Compound  Case  Theory  Remark  Result
amorphous indium gallium oxide with an atomic In:Ga ratio of 1:5  Ga atom (bonded to 4 O; 3.71 Å from the defect) at an O vacancy (charge +2; the missing O was bonded to 1 In and 2 Ga; nearest metals Ga at 2.2 Å, Ga at 2.4 Å, Ga at 2.8 Å, Ga at 2.8 Å and In at 2.9 Å)  r²SCAN  such values missed their lab check; a learned potential made the glass  NQCC C_Q for Ga-71 14.9 MHz; quadrupolar asymmetry parameter ηQ 0.61
a-InGaZnO (In:Ga:Zn = 1:4:1)  Ga atom (bonded to 4 O at 1.81 to 1.93 Å), sample 5, generated by quenching, no defect introduced  LAK on r2SCAN geometries  such values missed their lab check; a learned potential made the glass  NQCC C_Q for Ga-71 -12.7 MHz
amorphous gallium zinc oxide with an atomic Ga:Zn ratio of 5:1  Ga atom (with a share of the trapped electrons; neighbours O at 1.89, 1.90 and 1.93 Å; nearest metal Ga at 2.63 Å; 1.65 Å from the defect) at an O vacancy (charge 0; the missing O was bonded to 3 Ga; nearest metals Ga at 1.6 Å, Ga at 1.7 Å, Ga at 2.3 Å, Ga at 3.2 Å and Ga at 3.3 Å)  HSE06 on r2SCAN geometries  such values missed their lab check; a learned potential made the glass; includes a lasting rearrangement of the glass  NQCC C_Q for Ga-71 -19.7 MHz; quadrupolar asymmetry parameter ηQ 0.42
amorphous In-Ga-Zn oxide (In:Ga:Zn = 1:2:1)  Ga atom (bonded to 6 O; 3.44 Å from the defect) at an O vacancy holding two H (charge 0; as two H on metals; the missing O was bonded to 2 Ga and 1 Zn; nearest metals Zn at 1.7 Å, Ga at 1.9 Å, Ga at 2.1 Å, Ga at 3.1 Å and Zn at 3.3 Å)  r²SCAN  such values missed their lab check; a learned potential made the glass  NQCC C_Q for Ga-71 -10.1 MHz; quadrupolar asymmetry parameter ηQ 0.29
amorphous Ga-Zn oxide (Ga:Zn = 2:1)  Ga atom (neighbours O at 1.80, 1.84, 1.87 and 1.88 Å; nearest metal Ga at 2.93 Å; 2.28 Å from the defect) at interstitial H (charge +1; as a hydroxyl; nearest metals Ga at 2.3 Å, Ga at 2.4 Å, Ga at 2.6 Å, Ga at 3.3 Å and Ga at 3.3 Å)  LAK on r2SCAN geometries  such values missed their lab check; a learned potential made the glass  NQCC C_Q for Ga-71 -17.1 MHz; quadrupolar asymmetry parameter ηQ 0.82
amorphous indium gallium oxide with an atomic In:Ga ratio of 1:2  Ga atom (bonded to 5 O; 3.43 Å from the defect) at an O vacancy holding one H (charge +1; as H on metal; the missing O was bonded to 2 In and 1 Ga; nearest metals Ga at 1.7 Å, In at 2.1 Å, In at 2.3 Å, Ga at 3.4 Å and Ga at 3.5 Å)  LAK on r2SCAN geometries  such values missed their lab check; a learned potential made the glass  NQCC C_Q for Ga-71 21.5 MHz
a-InGaZnO (In:Ga:Zn = 2:3:1)  Ga atom (neighbours O at 1.87, 1.92, 2.02 and 2.12 Å; H at 1.63 Å; nearest metal In at 3.02 Å; 1.63 Å from the defect) at an O vacancy holding one H (charge +1; as H on metal; the missing O was bonded to 1 In and 2 Ga; nearest metals Ga at 1.6 Å, In at 2.5 Å, Ga at 2.8 Å, Ga at 2.8 Å and In at 3.2 Å)  HSE06 on r2SCAN geometries  such values missed their lab check; a learned potential made the glass; includes a lasting rearrangement of the glass  NQCC C_Q for Ga-71 -27.5 MHz; quadrupolar asymmetry parameter ηQ 0.64
glassy Ga2O3  Ga atom (bonded to 5 O at 1.89 to 1.99 Å), sample 7, generated by quenching, no defect introduced  r2SCAN with semicore states  such values missed their lab check; a learned potential made the glass  NQCC C_Q for Ga-71 21.4 MHz
amorphous gallium zinc oxide with an atomic Ga:Zn ratio of 1:1  Ga atom (bonded to 4 O at 1.84 to 1.91 Å) (the higher in coupling of 2 such), sample 8, generated by quenching, no defect introduced  r2SCAN with semicore states  such values missed their lab check; a learned potential made the glass  NQCC C_Q for Ga-71 11.5 MHz
a-InGaZnO (In:Ga:Zn = 1:3:6)  Ga atom (bonded to 5 O; 2.46 Å from the defect) at interstitial H (charge +1; as a hydroxyl; nearest metals Zn at 2.3 Å, Zn at 2.4 Å, Ga at 2.5 Å, Zn at 2.6 Å and Ga at 2.7 Å)  HSE06 on r2SCAN geometries  such values missed their lab check; a learned potential made the glass  NQCC C_Q for Ga-71 13.5 MHz
amorphous gallium zinc oxide with an atomic Ga:Zn ratio of 1:2  Ga atom (bonded to 5 O; 3.55 Å from the defect) at an O vacancy holding one H (charge -1; as H on metal; the missing O was bonded to 1 Ga and 2 Zn; nearest metals Zn at 1.3 Å, Zn at 2.0 Å, Ga at 2.7 Å, Ga at 3.2 Å and Ga at 3.4 Å)  r²SCAN  such values missed their lab check; a learned potential made the glass; metals trap two of the electrons, and in HSE06 such forms are almost never as stable as charge +1  NQCC C_Q for Ga-71 8.0 MHz; quadrupolar asymmetry parameter ηQ 0.80
amorphous indium gallium oxide with an atomic In:Ga ratio of 2:1  Ga atom (bonded to 4 O; 3.91 Å from the defect) at interstitial H (charge -1; as H on metal; nearest metals In at 1.8 Å, In at 2.0 Å, In at 2.1 Å, Ga at 3.2 Å and In at 3.5 Å)  HSE06 on r2SCAN geometries  such values missed their lab check; a learned potential made the glass; usually not the lowest form at this charge  NQCC C_Q for Ga-71 24.8 MHz